HSE06 on r²SCAN+rVV10 geometries gives 2L WS₂ (3R, AbA/BcB) (biaxial strain of -2%, stacking sequence read from the bottom up, capital letters denote anions) (remark: not checked against measurements) an energy splitting of the two highest occupied bands at K of 47 meV and an average electrostatic potential at the top-layer atoms relative to the bottom-layer atoms of -41.1 mV.
HSE06 on r²SCAN+rVV10 geometries predicts that a parallel bilayer of MoS2 in AbA BcB stacking (sites lettered from the bottom, anions in capitals) (remark: not checked against measurements) has an energy splitting of the two highest occupied bands at K of 54 meV and an average electrostatic potential at the top-layer atoms relative to the bottom-layer atoms of -48.6 mV.
rev-vdW-DF2 with spin-orbit coupling gives bilayer H-MoTe₂ with 3R-type AbA BcB stacking (at 4 GPa vertical pressure, sites listed from the bottom up, capitals for anions) (remark: not checked against measurements) an energy splitting of the two highest occupied bands at K of 136 meV and an average electrostatic potential at the top-layer atoms relative to the bottom-layer atoms of -97.5 mV.